| compound | system | method | remark | result |
|---|---|---|---|---|
| Si-doped polar orthorhombic HfO2 (Pca2₁) with Si on 6.25% of cation sites | biaxially strained (+1%) (111) film, one Hf30Si2O64 special quasi-random supercell, monodomain state, direction 1 the long axis and direction 3 the polar axis, with P measured from fluorite | LDA | not checked against measurements | piezoelectric constant d33,f of a clamped film (along its normal) -0.64 pm/V |
| polar orthorhombic (Pca21) ZrO2 with Al on 6.25% of the cation sites and compensating vacancies on 1.56% of the O sites | (111) film at +1% biaxial strain, one quasi-random Zr30Al2O63 cell, single domain, axis 1 the long one and 3 along the polarization as counted from fluorite | r2SCAN | not checked against measurements | piezoelectric constant d33,f of a clamped film (along its normal) -0.41 pm/V |
| ZrO2, polar orthorhombic phase (Pca21) | coherently strained (101) film, -1% biaxial, single ferroelectric domain, 1-axis long, 3-axis parallel to the fluorite-referenced polarization | r²SCAN+rVV10 | not checked against measurements | piezoelectric constant d33,f of a clamped film (along its normal) -4.97 pm/V |
| polar orthorhombic (Pca21) ZrO2 with La on 6.25% of the cation sites and compensating vacancies on 1.56% of the O sites | (111) film at +1% biaxial strain, one quasi-random Zr30La2O63 cell, single domain, axis 1 the long one and 3 along the polarization as counted from fluorite | r²SCAN+rVV10 | not checked against measurements | piezoelectric constant d33,f of a clamped film (along its normal) -2.60 pm/V |
| Al0.75Sc0.25N (wurtzite), Zr content 6.25% of cation sites, compensating cation vacancies 2.08% of cation sites | (0001) film, 0% biaxial strain, one Al32Sc12Zr3N48 SQS, single-domain | r²SCAN+rVV10 | this method missed its lab check | piezoelectric constant d33,f of a clamped film (along its normal) 12.25 pm/V |
| w-AlN:Gd with Gd at 33.3% of cation sites | (0001) film, +3% biaxial strain, one Al32Gd16N48 SQS, single-domain | PBEsol | the same calculation in r2SCAN+rVV10 missed its lab check | piezoelectric constant d33,f of a clamped film (along its normal) 12.77 pm/V |
| Pca2₁ Hf0.5Zr0.5O2 with 6.25% Al on cation sites, compensated by vacancies on 1.56% of O sites | biaxially strained (-3%) (001) film, one Hf15Zr15Al2O63 special quasi-random supercell, monodomain state, direction 1 the long axis and direction 3 the polar axis, with P measured from fluorite | PBEsol | not checked against measurements | piezoelectric constant d33,f of a clamped film (along its normal) -0.20 pm/V |
| polar orthorhombic (Pca21) ZrO2 with Ce on 12.5% of the cation sites | (001) film at 0% biaxial strain, one quasi-random Zr28Ce4O64 cell, single domain, axis 1 the long one and 3 along the polarization as counted from fluorite | PBEsol | not checked against measurements | piezoelectric constant d33,f of a clamped film (along its normal) -4.63 pm/V |
| Ti-doped polar orthorhombic HfO2 (Pca2₁) with Ti on 6.25% of cation sites | biaxially strained (-1%) (001) film, one Hf30Ti2O64 special quasi-random supercell, monodomain state, direction 1 the long axis and direction 3 the polar axis, with P measured from fluorite | LDA | not checked against measurements | piezoelectric constant d33,f of a clamped film (along its normal) -2.83 pm/V |
| Pca2₁ HfO2 with 3.12% Mg on cation sites, compensated by vacancies on 1.56% of O sites | biaxially strained (-1%) (111) film, one Hf31MgO63 special quasi-random supercell, monodomain state, direction 1 the long axis and direction 3 the polar axis, with P measured from fluorite | r²SCAN+rVV10 | not checked against measurements | piezoelectric constant d33,f of a clamped film (along its normal) -2.03 pm/V |
| wurtzite AlN with Ca on 8.33% of the cation sites and Zr on 8.33% of the cation sites | (0001) film at +1% biaxial strain, one quasi-random Al40Ca4Zr4N48 cell, single domain | r²SCAN+rVV10 | this method missed its lab check | piezoelectric constant d33,f of a clamped film (along its normal) 7.43 pm/V |
| w-GaN:B with B at 16.7% of cation sites | (0001) film, -1% biaxial strain, one Ga40B8N48 SQS, single-domain | r2SCAN | the same calculation in r2SCAN+rVV10 missed its lab check; functionals disagree widely | piezoelectric constant d33,f of a clamped film (along its normal) -0.12 pm/V |
| Pca2₁ ZrO2 with 6.25% Lu on cation sites, compensated by vacancies on 1.56% of O sites | biaxially strained (0%) (111) film, one Zr30Lu2O63 special quasi-random supercell, monodomain state, direction 1 the long axis and direction 3 the polar axis, with P measured from fluorite | r2SCAN | not checked against measurements | piezoelectric constant d33,f of a clamped film (along its normal) -1.70 pm/V |
| Ce-doped polar orthorhombic ZrO2 (Pca2₁) with Ce on 6.25% of cation sites | biaxially strained (+3%) (111) film, one Zr30Ce2O64 special quasi-random supercell, monodomain state, direction 1 the long axis and direction 3 the polar axis, with P measured from fluorite | r²SCAN+rVV10 | not checked against measurements | piezoelectric constant d33,f of a clamped film (along its normal) 1.75 pm/V |
| wurtzite AlN with Mg on 16.7% of the cation sites and Hf on 16.7% of the cation sites | (0001) film at +3% biaxial strain, one quasi-random Al32Mg8Hf8N48 cell, single domain | PBEsol | the same calculation in r2SCAN+rVV10 missed its lab check | piezoelectric constant d33,f of a clamped film (along its normal) 29.12 pm/V |
| ZnO (wurtzite), Y content 8.33% of cation sites, compensating cation vacancies 4.17% of cation sites | fully relaxed, single Zn42Y4O48 SQS, single domain | HSE06 | the same calculation in r2SCAN+rVV10 missed its lab check; functionals disagree widely | piezoelectric constant d33,f of a clamped film (along c) 0.40 pm/V |